[LAK on r2SCAN geometries] amorphous Ga₂O₃, Ga atom (bonded to 4 O; to 5 O without the defect; 2.26 Å from the defect) at an O vacancy (charge 0; the missing O was bonded to 4 Ga; nearest metals Ga at 1.5 Å, Ga at 1.8 Å, Ga at 2.3 Å, Ga at 2.3 Å and Ga at 3.4 Å) (remark: such values missed their lab check; a learned potential made the glass): quadrupole coupling C_Q of ⁷¹Ga = 19.2 MHz
[LAK on r2SCAN geometries] amorphous InGaZnO₄, Ga atom (with a share of the trapped electrons; neighbours O at 1.85, 1.90 and 1.95 Å; nearest metal In at 2.68 Å; 1.79 Å from the defect) at an O vacancy (charge 0; the missing O was bonded to 1 In, 1 Ga and 2 Zn; nearest metals Ga at 1.8 Å, In at 2.3 Å, Zn at 2.5 Å, Zn at 2.5 Å and Zn at 3.2 Å) (remark: such values missed their lab check; a learned potential made the glass; the sign means little, as η is near 1): quadrupole coupling C_Q of ⁷¹Ga = -24.2 MHz, field-gradient asymmetry η = 0.85
[HSE06 on r2SCAN geometries] amorphous In-Ga-Zn oxide (In:Ga:Zn = 1:3:2), Ga atom (bonded to 4 O; 3.88 Å from the defect) at interstitial H (charge -1; as a hydroxyl; nearest metals Zn at 2.2 Å, Ga at 2.5 Å, Ga at 2.7 Å, In at 2.8 Å and Ga at 3.0 Å) (remark: such values missed their lab check; a learned potential made the glass; it may ionize in a larger cell; metals trap two of the electrons, and in HSE06 such forms are almost never as stable as charge +1; includes a lasting rearrangement of the glass): quadrupole coupling C_Q of ⁷¹Ga = -15.8 MHz
[HSE06 on r2SCAN geometries] a-In–Ga–Zn–O with cation ratio In:Ga:Zn = 2:3:1, Ga atom (bonded to 4 O; 3.31 Å from the defect) at interstitial H (charge -1; as H on metal; nearest metals Ga at 1.6 Å, In at 2.2 Å, Ga at 3.0 Å, Zn at 3.0 Å and Ga at 3.3 Å) (remark: such values missed their lab check; a learned potential made the glass; usually not the lowest form at this charge; includes a lasting rearrangement of the glass): quadrupole coupling C_Q of ⁷¹Ga = 13.8 MHz
[DFT (r2SCAN)] a-In–Ga–Zn–O with cation ratio In:Ga:Zn = 1:3:6, Ga atom (with a share of the trapped electrons; neighbours O at 1.85, 1.94 and 1.97 Å; nearest metal Ga at 2.58 Å; 1.32 Å from the defect) at an O vacancy (charge 0; the missing O was bonded to 2 Ga and 1 Zn; nearest metals Ga at 1.3 Å, Ga at 1.3 Å, Zn at 3.0 Å, Zn at 3.0 Å and Zn at 3.5 Å) (remark: such values missed their lab check; a learned potential made the glass; includes a lasting rearrangement of the glass; the sign means little, as η is near 1): quadrupole coupling C_Q of ⁷¹Ga = 21.9 MHz, field-gradient asymmetry η = 0.97
[HSE06 on r2SCAN geometries] amorphous oxide of Ga and Zn in the atomic ratio 1:1, Ga atom (with a share of the trapped electrons; neighbours O at 1.82, 1.87 and 1.99 Å; nearest metal Zn at 2.62 Å; 1.5 Å from the defect) at an O vacancy holding one H (charge -1; as H on metal; the missing O was bonded to 1 Ga and 3 Zn; nearest metals Ga at 1.5 Å, Zn at 1.7 Å, Zn at 1.8 Å, Zn at 2.0 Å and Ga at 3.3 Å) (remark: such values missed their lab check; a learned potential made the glass; metals trap two of the electrons, and in HSE06 such forms are almost never as stable as charge +1): quadrupole coupling C_Q of ⁷¹Ga = 27.1 MHz, field-gradient asymmetry η = 0.32
[DFT (r2SCAN)] amorphous oxide of Ga and Zn in the atomic ratio 1:2, Ga atom (bonded to 4 O at 1.81 to 1.99 Å), defect-free, quenched sample 2 (remark: such values missed their lab check; a learned potential made the glass): quadrupole coupling C_Q of ⁷¹Ga = 27.8 MHz, field-gradient asymmetry η = 0.47
[HSE06 on r2SCAN geometries] a-In–Ga–Zn–O with cation ratio In:Ga:Zn = 1:2:1, Ga atom (bonded to 4 O; 2.96 Å from the defect) at interstitial H (charge -1; as a hydroxyl; nearest metals Ga at 2.5 Å, Ga at 2.6 Å, Ga at 2.9 Å, Ga at 3.0 Å and Zn at 3.2 Å) (remark: such values missed their lab check; a learned potential made the glass; metals trap two of the electrons, and in HSE06 such forms are almost never as stable as charge +1): quadrupole coupling C_Q of ⁷¹Ga = 18.9 MHz
[DFT (r2SCAN)] a-In–Ga–Zn–O with cation ratio In:Ga:Zn = 2:1:2, Ga atom (bonded to 4 O; 3.22 Å from the defect) at interstitial H (charge -1; as a hydroxyl; nearest metals Zn at 2.4 Å, Zn at 2.4 Å, Zn at 2.6 Å, In at 2.9 Å and In at 3.0 Å) (remark: such values missed their lab check; a learned potential made the glass; it may ionize in a larger cell; metals trap two of the electrons, and in HSE06 such forms are almost never as stable as charge +1; includes a lasting rearrangement of the glass): quadrupole coupling C_Q of ⁷¹Ga = -21.1 MHz, field-gradient asymmetry η = 0.15
[LAK on r2SCAN geometries] amorphous oxide of Ga and Zn in the atomic ratio 5:1, Ga atom (bonded to 4 O; 3.56 Å from the defect) at interstitial H (charge -1; as H on metal; nearest metals Zn at 1.7 Å, Ga at 1.7 Å, Zn at 3.1 Å, Ga at 3.2 Å and Zn at 3.2 Å) (remark: such values missed their lab check; a learned potential made the glass; usually not the lowest form at this charge; includes a lasting rearrangement of the glass; the sign means little, as η is near 1): quadrupole coupling C_Q of ⁷¹Ga = 15.7 MHz
[LAK on r2SCAN geometries] amorphous oxide of In and Ga in the atomic ratio 1:1, Ga atom (bonded to 4 O at 1.79 to 1.83 Å), defect-free, quenched sample 2 (remark: such values missed their lab check; a learned potential made the glass): quadrupole coupling C_Q of ⁷¹Ga = 12.5 MHz
[DFT (r2SCAN)] amorphous oxide of In and Ga in the atomic ratio 1:5, Ga atom (bonded to 4 O at 1.83 to 1.86 Å) (the 3rd highest in coupling of 3 such), defect-free, quenched sample 2 (remark: such values missed their lab check; a learned potential made the glass): quadrupole coupling C_Q of ⁷¹Ga = -18.0 MHz, field-gradient asymmetry η = 0.86